Calculated properties

m-hafnium oxide, Co-for-Hf substitution (Co(Hf)), total spin moment of 3 μB in the +2 charge state and 2 μB in the +1 charge state, with a metastable structure in the +1 charge state
functional: HISS
remark: the same atoms are lower as another defect; the spin is unsure; a lower electronic state was found; a real capture probably passes through an excited state; the host also self-traps holes; such barriers missed their lab check, and real ones can be far lower
classical hole trapping barrier from configuration-coordinate potential energy curves, defect charge +1 before capture: 0.01 eV
hole capture barrier from Marcus theory (initial charge state +1): 0.01 eV